When a supported Cu_2 cluster on (2×1) Si(100) with a non-alternating NH2/H termination (one of each per dimer, NH2 on one side of the row only) (lowest-energy structure found, unreacted with the surface) is calculated with rev-vdW-DF2 (remark: the same calculation in r2SCAN+rVV10 missed its lab check; may include a change of the surface itself; an atom lies within the surface; a much lower form may have been missed; rests on an intact structure that is metastable against reacting with the surface), the energy per atom relative to the bulk metal is 1.26 eV and the binding energy per atom relative to free atoms (positive = bound) is 2.34 eV.

When Cu_4 cluster adsorbed on a freestanding MoS2 monolayer with a top-side S vacancy concentration of 1/16 (lowest-energy structure found, unreacted with the surface) is calculated with r2SCAN+rVV10 (remark: this method missed its lab check), the energy per atom relative to the bulk metal is 1.03 eV and the binding energy per atom relative to free atoms (positive = bound) is 3.11 eV.

When a 6-atom Ni cluster on α-cristobalite SiO2(101) with 4.9 F per nm² (lowest form found, unreacted with the surface) is calculated with r2SCAN+rVV10 (remark: this method missed its lab check; rests on an intact structure that is metastable against reacting with the surface), the energy per atom relative to the bulk metal is 2.26 eV, the binding energy per atom relative to free atoms (positive = bound) is 2.59 eV, the fragmentation energy into adsorbed clusters of 4 and 2 atoms is 3.22 eV and the fragmentation energy into adsorbed clusters of 3 and 3 atoms is 3.24 eV.

When Ru_2 on clean monoclinic HfO2(-111) (lowest-energy structure found, unreacted with the surface) is calculated with r2SCAN+rVV10 (remark: this method missed its lab check), the energy per atom relative to the bulk metal is 3.27 eV and the binding energy per atom relative to free atoms (positive = bound) is 3.40 eV.

When the clean TiN(100) surface with an adsorbed Pd_2 cluster (lowest-energy structure found, unreacted with the surface) is calculated with r2SCAN+rVV10 (remark: this method missed its lab check; this method wrongly makes the bulk metal magnetic), the energy per atom relative to the bulk metal is 1.28 eV.

We ran rev-vdW-DF2 on a 3-atom Rh cluster on β-Si3N4(10-10) with 4.5 NH2 and 4.5 NH per nm² (lowest form found, unreacted with the surface) (remark: the same calculation in r2SCAN+rVV10 missed its lab check; may include a change of the surface itself; the flat form isn't level) and found that its energy per atom relative to the bulk metal is 2.82 eV and its binding energy per atom relative to free atoms (positive = bound) is 3.29 eV.